Simulation summary

| Compound | Case | Theory | Remark | Thermodynamic threshold energy at 0 K [eV] |
|---|---|---|---|---|
| gas-phase dissociative electron attachment e⁻ + CoCp(CO)(py) → Co(CO)(py) + Cp⁻ | py: pyridine | ωB97M-V//ωB97X-D3(BJ) | not checked against measurements; a ground state's spin is unsure | 1.12 |
| gas-phase dissociative ionization e⁻ + RhCp(CO)(thf) → RhCp(CO)⁺ + THF + 2 e⁻ | thf: tetrahydrofuran | ωB97M-V//ωB97X-D3(BJ) | not checked against measurements | 7.72 |
| gas-phase dissociative ionization e⁻ + SnMe2(NMe2) → SnMe(NMe2)⁺ + CH3 + 2 e⁻ | - | CCSD(T)//ωB97X-D3(BJ) | not checked against measurements | 8.79 |
| gas-phase ion-pair formation e⁻ + RhCp(vtms)(CO) → RhCp(CO)⁻ + SiMe3(vinyl)⁺ + e⁻ | vtms: vinyltrimethylsilane | B2GP-PLYP-D3(BJ)//ωB97X-D3(BJ) | not checked against measurements | 9.84 |
| reaction Sn(GeH3)Cl3(g) + e⁻ → SnCl3(g) + GeH3⁺(g) + 2e⁻ | - | CCSD(T)//ωB97X-D3(BJ) | not checked against measurements | 10.69 |
| gas-phase ion-pair formation e⁻ + TeMe(NHtBu) → Te(NHtBu)⁺ + CH3⁻ + e⁻ | - | r2SCAN-D4//ωB97X-D3(BJ) | not checked against measurements; a ground state's spin is unsure | 9.46 |
| gas-phase dissociative electron attachment e⁻ + SbMe2Ph → SbMe2⁻ + Ph | - | CCSD(T)//ωB97X-D3(BJ) | not checked against measurements | 2.10 |
| gas-phase dissociative ionization e⁻ + HfMe(NMe2)2 → HfMe(NMe2) + NMe2⁺ (rearranged) + 2 e⁻ | - | r2SCAN-D4//ωB97X-D3(BJ) | not checked against measurements; the spin-orbit correction may lower a closed shell slightly too much | 9.92 |
| electron-induced heterolytic cleavage TiCl4(NH3) → TiCl3(NH3)⁺ + Cl⁻ in the gas phase | - | CCSD(T)//ωB97X-D3(BJ) | not checked against measurements; some of this molecule's thresholds have a large triples correction | 7.05 |
| gas-phase dissociative ionization e⁻ + Ti(OMe)4(AsH3) → Ti(OMe)3(AsH3)⁺ + OCH3 + 2 e⁻ | - | PBE0-D3(BJ)//ωB97X-D3(BJ) | not checked against measurements | 9.10 |
| gas-phase dissociative ionization e⁻ + NbCl4(OSiMe3) → NbCl4 + OSiMe3⁺ (rearranged) + 2 e⁻ | - | ωB97M-V//ωB97X-D3(BJ) | not checked against measurements | 9.91 |
| gas-phase dissociative electron attachment e⁻ + TiCl3(hmds) → TiCl2(hmds) + Cl⁻ | hmds: bis(trimethylsilyl)amido | r2SCAN-D4//ωB97X-D3(BJ) | not checked against measurements | 0.72 |